P-4m2 phase of InAlP₂ in which zinc substitutes for 12.5% of the aluminum atoms (1.4×10²¹ dopants per cm³), ordered alloy, periodic dopants in charge state q = 0, undoped lattice parameters from r2SCAN, w/o SOC / HSE06 on r²SCAN geometries (remark: not checked against measurements) / energy of the conduction valley at 0.21 of the way from Γ to Z relative to the band edge (undoped host): 0.136 eV / change on doping in the energy of the conduction valley at 0.21 of the way from Γ to Z relative to the band edge: -0.023 eV / energy of the conduction valley at R relative to the band edge (undoped host): 0.327 eV / change on doping in the energy of the conduction valley at R relative to the band edge: -0.056 eV